First-principles data

Ca-substituted perovskite BaZrO3 (6 Ca on Ba sites per 8 formula units) (single stress-free SQS cell, P42mc) was studied in r²SCAN+rVV10 (remark: not checked against measurements), where its effective coordination number of Ba equals 9.6, its maximum displacement d_max of Ba from its ideal site equals 0.09 Å, its mean bond distance around Zr equals 2.097 Å, its shortest Zr bond length equals 2.059 Å, its effective coordination number of Zr equals 5.9 and its maximum displacement d_max of Zr from its ideal site equals 0.12 Å.
Within r²SCAN+rVV10, monoclinic (P21/c) ZrO2 with Ba on 6.25% of the cation sites and Mo on 6.25% of the cation sites (stress-free, one quasi-random Zr28Ba2Mo2O64 cell) (remark: the monoclinic phase is strongly distorted) is found to have an effective coordination number of Ba of 6.7, a mean bond length around Ba of 2.512 Å, an effective coordination number of Zr of 6.2, a mean bond length around Zr of 2.129 Å, an effective coordination number of Mo of 5.0 and a mean bond length around Mo of 1.881 Å.